- Sr2YAlTe5 in Cmc21, Al vacancy: r2SCAN+rVV10 with HSE06 band edges E(2−/3−) - E_VBM 1.22 eV, E_CBM - E(2−/3−) 0.54 eV
- Ge(SO3)2 in No. 14, point defect F_O, Wyckoff position 4e at (0.3, 0.72, 0.59): DD-RSH-CAM E(+/0) - E_VBM 3.55 eV, E_CBM - E(+/0) 3.72 eV, E(0/−) - E_VBM 5.64 eV, E_CBM - E(0/−) 1.63 eV
- CuZn2AlSe4 in No. 121, point defect Mg_Cu: HSE06 E(+/0) - E_VBM 2.21 eV, E_CBM - E(+/0) 0.02 eV
- monoclinic hafnia in No. 14, W_Hf-C_O complex: PBE0 (remark: the host may rearrange around C_O–W_Hf(+8); C_O–W_Hf(+8) may not be converged; the host may rearrange around C_O–W_Hf(+7); C_O–W_Hf(+7) may not be converged; C_O–W_Hf can rearrange into a lower defect) E(8+/7+) - E_VBM 1.79 eV